Computed values

Within r²SCAN, an O atom (neighbours Zn at 1.95 Å (which has 5 O), Ga at 2.06 Å (5 O), In at 2.10 Å (5 O), In at 2.21 Å (6 O); 2.57 Å from the defect) at an O vacancy with one H 2.9 Å away (charge 0; as H on metal; the missing O was bonded to 3 In and 1 Ga; the metals nearest to the vacant site are In at 1.8 Å, In at 2.2 Å, Ga at 2.2 Å, In at 3.4 Å and In at 3.6 Å) in amorphous form of InGaZnO$_4$ (remark: not checked against measurements; a learned potential made the glass; it may ionize in a larger cell; this form is never the stable one in HSE06) is found to have a ¹⁷O isotropic hyperfine coupling constant of -30.3 MHz, a principal ¹⁷O HFCC (smallest in magnitude) of -20.6 MHz, an intermediate-magnitude principal value of the ¹⁷O hyperfine tensor of -21.1 MHz and a ¹⁷O hyperfine coupling A$_{zz}$ (largest-magnitude principal value) of -49.2 MHz.